Computed values

* orthorhombic MnRh$_{6}$Cd$_{5}$ (No. 65): PET-OMat-S (machine-learned potential) isotropic shear modulus μ (Hill approximation) 47.15 GPa, aggregate Young's modulus Y (VRH) 126.8 GPa, highest phonon frequency at q = 0 for the cell used in the calculation 218.0 1/cm, Poisson's ratio ν$_{H}$ in the Hill approximation 0.345, speed of sound (longitudinal, polycrystalline) 4.364 km s⁻¹, polycrystalline shear wave velocity 2.125 km s⁻¹